First-principles data

- hafnium zirconate (#7), Y-for-Zr substitution complexed with an Al-for-Hf substitution, polar orthorhombic phase, Hf and Zr in alternate (001) planes, charge -1, spin 1/2, about C1 symmetry, nucleus: Hf with 7 O at 2.03 to 2.28 Å, 4.63 Å from the atom with the most spin: HSE (remark: this charge is never the stable one; the isotropic part lacks core polarization) ¹⁷⁷Hf HFC principal value Aii (lowest in magnitude) 2.47 MHz, ¹⁷⁷Hf principal hyperfine coupling constant (middle by magnitude) 2.51 MHz, principal component of A(¹⁷⁷Hf) with the largest absolute value 4.58 MHz
- monoclinic hafnium(IV) oxide, Zr-for-Hf substitution complexed with a Nb-for-Hf substitution, charge 0, spin 1/2, about C1 symmetry, nucleus: Hf with 7 O at 2.04 to 2.26 Å, 3.29 Å from the atom with the most spin: HSE (remark: hardly checked against measurements for such a metal; the isotropic part lacks core polarization) ¹⁷⁷Hf HFC principal value Aii (lowest in magnitude) 6.64 MHz, ¹⁷⁷Hf principal hyperfine coupling constant (middle by magnitude) 6.96 MHz, principal component of A(¹⁷⁷Hf) with the largest absolute value 7.67 MHz
- hafnon (hafnium(IV) silicate), vanadium-for-Hf substitution, charge -1, spin 1, about Cs symmetry, nucleus: Hf with 8 O at 2.10 to 2.29 Å, 3.52 Å from the atom with the most spin: HSE (remark: hardly checked against measurements for such a metal; the isotropic part lacks core polarization) ¹⁷⁷Hf HFC principal value Aii (lowest in magnitude) 2.70 MHz, ¹⁷⁷Hf principal hyperfine coupling constant (middle by magnitude) 2.83 MHz, principal component of A(¹⁷⁷Hf) with the largest absolute value 3.38 MHz
- gallium monoarsenide, Hf-for-Ga substitution, charge 0, spin 1/2, about D2 symmetry, nucleus: Hf with 4 As at 2.58 to 2.59 Å, part of the defect and with the most spin: HSE (remark: hardly checked against measurements for such a metal; the orbital term is left out, and may be large; the isotropic part lacks core polarization) ¹⁷⁷Hf HFC principal value Aii (lowest in magnitude) -4.87 MHz, ¹⁷⁷Hf principal hyperfine coupling constant (middle by magnitude) 14.2 MHz, principal component of A(¹⁷⁷Hf) with the largest absolute value -23.1 MHz